compound; symmetry; system; functional; remark; work function φ [eV]
La6Co2N(110) surface; C2/m; 11.2 Å thick; PBEsol; -; 2.6
Pb3Sn2SeTe4(100) surface; I4/mmm; 6.7 Å thick; HSE06; doubtful; 4.2
YCuSi(11-20) surface; P63/mmc; 6.1 Å thick; PBEsol; -; 4.1
ordered Ga0.5Al0.5Bi(110) surface; I-42d; 6.7 Å thick; PBEsol; doubtful; 4.5